| compound | symmetry | functional | result |
|---|---|---|---|
| Ba6Hf4O13 | P4/mmm | r2SCAN meta-GGA | shear modulus 71 GPa; Young's modulus 175 GPa |
| Ta5Re2Pd (112) | P4/mmm | r2SCAN meta-GGA | surface energy 2.78 J/m² |
| Lu3C | P-3m1 | r2SCAN+D4 | mean surface energy of the equilibrium shape 1.26 J/m²; share of the equilibrium shape on its main form of face 32 %; flatness of the equilibrium shape 1.19; elongation of the equilibrium shape 1; formation energy of a 5 nm particle -0.105 eV per atom |
| NaPtCu | Imma | r2SCAN meta-GGA | net moment 0.00 μB per atom |